Q: What does r2SCAN+rVV10 give for the reaction [C6H5N]H* + Al(iBu)3 → [C6H5N]Al(iBu)2* + isobutane (Al(iBu)3 = triisobutylaluminium) at a full inhibitor layer of aniline (bound by aniline → C6H6N* + ½ H2; 2.6 per nm²) on bare (110) face of molybdenum (1.54 nm² cell)?
A: The partial charge of the reacting N atom at the transition state from Bader analysis is -1.27 e, the partial charge of the reacting H atom at the transition state from Bader analysis is 0.34 e, the partial charge of the reacting Al atom at the transition state from Bader analysis is 2.35 e and the partial charge of the reacting C atom at the transition state from Bader analysis is -0.57 e.

Q: What does transition-state theory on optB88-vdW//r2SCAN+rVV10 give for the reaction O-H* + Hf(NMe2)4 → O-Hf(NMe2)3* + HNMe2 (Hf(NMe2)4 = tetrakis(dimethylamido)hafnium) at a full inhibitor layer of hexanethiol (bound by HexSH + OH* → C6H13S* + H2O; 4.2 per nm²), less one molecule per cell, on amorphous HfO₂ with 6.7 OH/nm² (1.19 nm² cell, gas at 10 Pa) (remark: not checked against measurements; from a constrained structure, not a true saddle; one patch of a glass that a learned potential made; the separated products may be too high; the top may be a constrained point on the way into the layer; with estimated vibrations)?
A: The log10 of the site-normalised net rate (s⁻¹) at 150 °C, parallel reactions not considered is -9.8 and the log10 of the site-normalised net rate (s⁻¹) at 250 °C, parallel reactions not considered is -9.0.

Q: What does r2SCAN+rVV10 give for the reaction HfCp(NMe2)3 → C11H22HfN3* + H* (by C-H scission; HfCp(NMe2)3 = (cyclopentadienyl)tris(dimethylamido)hafnium) at a full inhibitor layer of (dimethylamino)dimethyl(octyl)silane (bound by SiMe2(nOct)(NMe2) → SiC11H26N* + CH3*; 1.3 per nm²) on bare (110) face of tungsten (1.48 nm² cell) (remark: an unconfirmed saddle)?
A: The partial charge of the reacting W atom at the transition state from Bader analysis is 0.25 e, the partial charge of the reacting C atom at the transition state from Bader analysis is 0.24 e and the partial charge of the reacting H atom at the transition state from Bader analysis is -0.23 e.

Task: estimate the transition-state theory on optB88-vdW//r2SCAN+rVV10 result for the reaction HfCl4 → HfCl3* + Cl* at a full inhibitor layer of thiophene (bound by thiophene → C4H3S* + ½ H2; 4.7 per nm²), less one molecule per cell, on bare (111) face of copper (1.48 nm² cell, gas at 10 Pa) (remark: not checked against measurements; an unconfirmed saddle; the inhibitors move aside, over an unknown barrier; the product can fall back, so it assumes a further step that takes 1 s; with estimated vibrations).
Answer: log10 of the site-normalised net rate (s⁻¹) at 150 °C, parallel reactions not considered -8.8, log10 of the site-normalised net rate (s⁻¹) at 250 °C, parallel reactions not considered -9.5 and log10 of the site-normalised net rate (s⁻¹) at 350 °C, parallel reactions not considered -9.9

Q: What does transition-state theory on HSE06-D3(BJ)//r2SCAN+rVV10 give for tetrakis(ethylmethylamido)hafnium adsorbed on (0001)-oriented β-Si₃N₄ surface functionalized with chlorine at 6.0 atoms/nm² and NH at 6.0 groups/nm² (1.50 nm² cell) (remark: not checked against measurements)?
A: The common logarithm of k_des in s⁻¹ for the molecularly adsorbed species leaving intact at 150 °C is 10.6 and the common logarithm of k_des in s⁻¹ for the molecularly adsorbed species leaving intact at 250 °C is 12.2.

Task: estimate the transition-state theory on rev-vdW-DF2//r2SCAN+rVV10 result for the reaction [C2H3O2]* + CoCp(CO)2 → [C2H3O2]Co(C5H5)(CO)* + CO (CoCp(CO)2 = dicarbonyl(cyclopentadienyl)cobalt) at a full inhibitor layer of acetic acid (bound by AcOH + OH* → C2H3O2* + H2O; 3.4 per nm²) on amorphous SiO₂ with 4.1 OH/nm² (1.45 nm² cell, gas at 10 Pa) (remark: not checked against measurements; an unconfirmed saddle; one patch of a glass that a learned potential made; the slab has a lower form; with estimated vibrations).
Answer: log10 of the site-normalised net rate (s⁻¹) at 150 °C, parallel reactions not considered -17.9, log10 of the site-normalised net rate (s⁻¹) at 250 °C, parallel reactions not considered -14.2 and log10 of the site-normalised net rate (s⁻¹) at 350 °C, parallel reactions not considered -11.9

Q: What does r2SCAN+rVV10 give for the reaction Ru(tmm)(CO)3 → C7H5O3Ru* + H* (by C-H scission; Ru(tmm)(CO)3 = tricarbonyl(trimethylenemethane)ruthenium) at a full inhibitor layer of phenol (bound by phenol → C6H5O* + ½ H2; 2.5 per nm²) on bare (0001) face of ruthenium (1.57 nm² cell)?
A: The transition-state C–H distance (reacting atoms) is 1.50 angstrom, the transition-state H–Ru distance (reacting atoms) is 1.62 angstrom and the transition-state C–Ru distance (reacting atoms) is 2.14 angstrom.

Q: What does transition-state theory on r2SCAN+rVV10 give for the reaction [C5H15NSi]* + HfCl4 → [C5H15NSi]·HfCl4 at a full inhibitor layer of (dimethylamino)trimethylsilane (bound by SiMe3(NMe2) → SiMe3(NMe2)*; 0.9 per nm²) on amorphous Al₂O₃ with a surface F density of 7.2 nm⁻² (1.11 nm² cell, gas at 10 Pa) (remark: not checked against measurements; one patch of a glass that a learned potential made; the slab has a lower form; with estimated vibrations)?
A: The log10 of the site-normalised net rate (s⁻¹) at 150 °C, parallel reactions not considered is -18.1, the log10 of the site-normalised net rate (s⁻¹) at 250 °C, parallel reactions not considered is -12.7 and the log10 of the site-normalised net rate (s⁻¹) at 350 °C, parallel reactions not considered is -10.6.

Q: What does r2SCAN+rVV10 give for H2O adsorbed on a full inhibitor layer of aniline (bound by aniline → C6H6N* + H*; 4.5 per nm²) on bare TiSi₂ (C54) (001) (1.57 nm² cell) (remark: this method missed its lab check on layers' densities and losses; the slab has a lower form)?
A: The molecular adsorption energy (negative if bound) is -0.93 eV.

Q: What does transition-state theory on rev-vdW-DF2//r2SCAN+rVV10 (no better than guessing on published processes) give for the initial uptake of bis(cyclopentadienyl)ruthenium with no inhibitor on bare Ru(0001) versus α-cristobalite SiO2(101) with 4.9 Cl per nm² (precursor at 10 Pa) (remark: this method missed its lab check on sticking probabilities; first steps on ideal surfaces, not a film's selectivity; the limits are for a further step that takes 1 s or no time; this approach missed its lab check on selectivity; uptake on Ru(0001) may be too high)?
A: The lower limit of log10 of the uptake rate on Ru(0001) over that on chlorinated cristobalite (150 °C) is 70.1, the lower limit of log10 of the uptake rate on Ru(0001) over that on chlorinated cristobalite (250 °C) is 57.6, the lower limit of log10 of the uptake rate on Ru(0001) over that on chlorinated cristobalite (350 °C) is 49.1, the upper limit of log10 of the uptake rate on Ru(0001) over that on chlorinated cristobalite (150 °C) is 75.4, the upper limit of log10 of the uptake rate on Ru(0001) over that on chlorinated cristobalite (250 °C) is 64.1 and the upper limit of log10 of the uptake rate on Ru(0001) over that on chlorinated cristobalite (350 °C) is 56.4.

Task: estimate the transition-state theory on rev-vdW-DF2//r2SCAN+rVV10 result for the reaction O-H* + Ru(EtCp)2 → O-Ru(EtCp)* + EtCpH (Ru(EtCp)2 = bis(ethylcyclopentadienyl)ruthenium) at a full inhibitor layer of pyridine (bound by pyridine → C5H4N* + H*; 2.0 per nm²), less one molecule per cell, on a-MoO₃ with 4.1 OH/nm² (Mo native oxide model) (1.46 nm² cell, gas at 10 Pa) (remark: not checked against measurements; a structure isn't fully relaxed; from a constrained structure, not a true saddle; one patch of a glass that a learned potential made; with estimated vibrations).
Answer: Arrhenius parameter E_a for the rate constant from the adsorbed state at 250 °C 1.09 eV, log10 k_fwd (k_fwd in s⁻¹, adsorbed reactant) at 250 °C 2.7, decadic logarithm of the reverse reaction rate constant, k in s⁻¹, at 250 °C 11.9 and log10 of the reaction probability per surface collision at 250 °C -10.6

Q: What does HSE06-D3(BJ)//r2SCAN+rVV10 give for the reaction [C4H9O3P]H* + Hf(NMe2)4 → [C4H9O3P]Hf(NMe2)3* + HNMe2 (Hf(NMe2)4 = tetrakis(dimethylamido)hafnium) at a full inhibitor layer of butylphosphonic acid (bound by BuPO3H2 + OH* → PC4H10O3* + H2O; 1.4 per nm²), less one molecule per cell, on amorphous WO₃ slab with a surface OH density of 4.1 per nm², modeling the native oxide on tungsten (1.46 nm² cell) (remark: not checked against measurements; its electronic state is in doubt; may be too low, as electrons probably enter the slab's coarsely sampled conduction band; one patch of a glass that a learned potential made)?
A: The ΔE_rxn (separated reactants → adsorbed products) is -2.82 eV and the ΔE_r for non-interacting reactants going to non-interacting products is -1.86 eV.

Task: estimate the transition-state theory on r2SCAN+rVV10 result for the reaction MoO2Cl2 → MoO2Cl* + Cl* at a full inhibitor layer of bis(dimethylamino)dimethylsilane (bound by SiMe2(NMe2)2 → SiC4H12N* + C2H6N*; 1.3 per nm²) on bare cubic TaN(100), distorted (1.54 nm² cell, gas at 10 Pa) (remark: not checked against measurements; from a constrained structure, not a true saddle; its electronic state is in doubt; the ideal slab's distortion is peculiar to this cell; with estimated vibrations).
Answer: log10 of the reaction probability per surface collision at 400 °C 0.0

Task: estimate the transition-state theory on rev-vdW-DF2//r2SCAN+rVV10 result for the reaction N-H* + MoCl5 → N-MoCl4* + HCl at a full inhibitor layer of butanethiol (bound by BuSH + NH2* → C4H9S* + NH3; 3.4 per nm²), less one molecule per cell, on Si(100)-(2×1):NH₂,H (one pair per dimer, NH₂ confined to one side of the dimer row) (1.18 nm² cell, gas at 10 Pa) (remark: not checked against measurements; from a constrained structure, not a true saddle; the products lie above the transition state; with estimated vibrations).
Answer: log10 of the site-normalised net rate (s⁻¹) at 250 °C, parallel reactions not considered 0.4, log10 of the site-normalised net rate (s⁻¹) at 400 °C, parallel reactions not considered -0.1 and log10 of the site-normalised net rate (s⁻¹) at 550 °C, parallel reactions not considered -0.5

Task: estimate the rev-vdW-DF2//r2SCAN+rVV10 result for the reaction C4H9O3P* + H* + H2O → BuPO3H2 + OH* at a full inhibitor layer of butylphosphonic acid (bound by BuPO3H2 → PC4H10O3* + H*; 2.8 per nm²) on wurtzite-type CoO(0001) surface with a bridging OH coverage of 5.7 nm⁻² (model of the native oxide of Co) (1.40 nm² cell) (remark: r2SCAN+rVV10 missed its lab check on layers' densities and losses; other bonds change too; this method nearly closes the oxide's gap).
Answer: ΔE_r for non-interacting reactants going to non-interacting products 1.53 eV

Q: What does transition-state theory on rev-vdW-DF2//r2SCAN+rVV10 give for the reaction HfCp(NMe2)3 → C11H22HfN3* + H* (by C-H scission; HfCp(NMe2)3 = (cyclopentadienyl)tris(dimethylamido)hafnium) on pristine NiSi(010) in the Pnma setting, where b is the smallest lattice parameter (1.13 nm² cell, gas at 10 Pa) (remark: this method missed its lab check on sticking probabilities; crowded by its periodic images; the slab has a lower form)?
A: The Arrhenius parameter E_a for the rate constant from the adsorbed state at 250 °C is 1.12 eV, the log10 k_fwd (k_fwd in s⁻¹, adsorbed reactant) at 250 °C is 0.2, the decadic logarithm of the reverse reaction rate constant, k in s⁻¹, at 250 °C is 8.8 and the log10 of the reaction probability per surface collision at 250 °C is -5.3.